{"formula": "hydroxylated wurtzite ZnO(0001), with 5.6 bridging OH per nm²", "case": "surface Zn atom (bonded to 4 O; 1.3 Å below the adsorbate-free surface's top heavy atom; one of 2 alike) beside intact adsorbed H2O2, coverage 0.92 per nm²", "xc": "PBEsol ΔSCF on r2SCAN+rVV10 geometries", "remark": "the slab has an unscreened polarization field; the slab's own field lowers the top's lines by roughly 0.2 eV against the substrate's; its calibration, in a metal, may not carry over; at best metastable, as a reacted form is lower; a bond of the surface opens", "Zn 2p3/2 core-level binding energy (CLBE, from the surface's pre-adsorption vacuum level, aligned to one measured peak) [eV]": 1024.63}
{"formula": "bare (110)-oriented molybdenum surface", "case": "Zn atom (in CH3Zn; bonded to C, and to 3 Mo of the surface) of reacted ZnMe2 (split into CH3Zn (on Mo) and CH3 (on Mo)), 0.89 nm⁻² coverage", "xc": "PBEsol ΔSCF on r2SCAN+rVV10 geometries", "remark": "its lab check passed, but had no case like this; its calibration, in a metal, may not carry over; other products may be lower", "Zn 2p3/2 binding energy (referenced to the Fermi level, calibrated to one measured line) [eV]": 1020.95}
{"formula": "clean β-Ga2O3(010) surface", "case": "Zn atom (in C2H5Zn; bonded to C, and to 2 O and Ga of the surface) of reacted ZnEt2 (split into C2H5Zn (on Ga and O) and C2H5 (on Ga)), 0.73 nm⁻² coverage", "xc": "r2SCAN ΔSCF on r2SCAN+rVV10 geometries", "remark": "its lab check passed, but had no case like this; the surface is metastable, as it has a lower form; its calibration, in a metal, may not carry over; other products may be lower", "Zn 2p3/2 core-level binding energy (CLBE, from the surface's pre-adsorption vacuum level, aligned to one measured peak) [eV]": 1028.64}